H_i in the interfacial region of SiO2 on Si(110), d = 1.3 Å from interface 1 into a-SiO2, bonding: 2 Si (q = +1), 1 Si (q = -1); DFT-r2SCAN (remark: one site in one model; shallow levels aren't counted; its rebonding leaves an atom further out short of a bond; its depth differs with its charge); thermodynamically stable charge state with the Fermi level at the Si valence band maximum: 1 e; stable charge q with the Fermi energy at the bottom of the Si conduction band: -1 e